First-principles data

| Formula | Case | Method | Remark | Result |
|---|---|---|---|---|
| single Zr atom on freestanding h-BN monolayer with a 21.8° tilt grain boundary of pentagon-heptagon (5-7) pairs containing N-N bonds | deposited from above, final relaxed position | r²SCAN+rVV10 | this method missed its lab check | height relative to the layer mid-plane (negative below) 2.17 angstrom |
| one H atom on a free-standing h-BN sheet, one layer thick, with a Stone–Wales bond-rotation defect | upper-side approach, landing configuration, relaxed defect asymmetric between its two faces | r²SCAN+rVV10 | the atom heals the defect | height above the mid-plane of the sheet 1.19 angstrom; Bader effective charge of H -0.47 e; H magnetic moment integrated in the PAW sphere 0.07 μ_B; nearest-neighbour H(guest)–B(sheet) separation 1.35 angstrom; maximum displacement of the membrane atoms 0.55 angstrom; magnetic moment from the integrated net spin density 1 μ_B |
| Cs single atom + V_Te(top) in free-standing 1H-MoTe₂ monolayer | TS for passing through the sheet | r²SCAN+rVV10 | - | height relative to the layer mid-plane (negative below) -4.84 angstrom; QB(Cs) 0.85 e; m_Hirshfeld(Cs) 0.05 μ_B; spin moment of the whole cell (N↑ − N↓) 1 μ_B; nearest-neighbor Cs–Te distance 3.56 angstrom; energy cost of deforming the sheet 5.03 eV |
| single Zn atom on freestanding 1T-TiS₂ monolayer with one S vacancy in the top S layer | landing site for approach from below | r²SCAN+rVV10 | this method missed its lab check | height relative to the layer mid-plane (negative below) -2.26 angstrom |
| Cd single atom + V_Se(top) in free-standing 1H-MoSe₂ monolayer | TS for passing through the sheet | r²SCAN+rVV10 | - | height relative to the layer mid-plane (negative below) -1.88 angstrom; QB(Cd) 0.54 e; m_Hirshfeld(Cd) 0.07 μ_B; spin moment of the whole cell (N↑ − N↓) 2 μ_B; nearest-neighbor Cd–Se distance 2.38 angstrom; nearest-neighbor Cd–Mo distance 2.69 angstrom |
| one Sc atom on substrate-free monolayer 1H-TaS₂ with an isolated O_S point defect in the top S sublayer | deposited from above, final relaxed position | rev-vdW-DF2 | the same calculation in r2SCAN+rVV10 missed its lab check | height relative to the layer mid-plane (negative below) 2.42 angstrom |
| single Nb atom on freestanding h-BN monolayer with a 21.8° tilt grain boundary of pentagon-heptagon (5-7) pairs containing N-N bonds | deposited from above, final relaxed position | r²SCAN+rVV10 | this method missed its lab check | height relative to the layer mid-plane (negative below) 2.37 angstrom |
| one Mg atom on suspended single-layer 1H-MoSe₂ with a vacancy cluster of one Mo plus three nearest-neighbour Se atoms, cut from the top face | deposited from above, final relaxed position | r²SCAN+rVV10 | this method missed its lab check | height relative to the layer mid-plane (negative below) 0.47 angstrom |
| one Sr atom on free-standing monolayer 1T-HfSe2 with one Se vacancy in the upper face | at the transition state for passing through | r²SCAN+rVV10 | - | height relative to the layer mid-plane (negative below) -1.56 angstrom; QB(Sr) 1.51 e; nearest-neighbor Sr–Se distance 2.80 angstrom; energy cost of deforming the sheet 4.51 eV |
| lone gallium atom on a free-standing one-layer 1H-WSe₂ membrane with a top-side Se vacancy dimer | landing site for approach from below | r²SCAN+rVV10 | this method missed its lab check | height relative to the layer mid-plane (negative below) -3.57 angstrom |
| single Hf atom on freestanding h-BN monolayer with a 21.8° tilt grain boundary of pentagon-heptagon (5-7) pairs containing N-N bonds | TS for passing through the sheet | r²SCAN+rVV10 | the highest hop lies on one face, not in the crossing | height relative to the layer mid-plane (negative below) 1.86 angstrom; QB(Hf) 0.68 e; m_Hirshfeld(Hf) 0.09 μ_B; spin moment of the whole cell (N↑ − N↓) 0.0 μ_B; nearest-neighbor Hf–N distance 2.11 angstrom; nearest-neighbor Hf–B distance 2.39 angstrom |
| one Sc atom on free-standing monolayer 1H-WS2 with a vacancy of one W and three of its S neighbours (cut from the upper face) | where it lands from above | r²SCAN+rVV10 | this method missed its lab check | height relative to the layer mid-plane (negative below) 0.51 angstrom |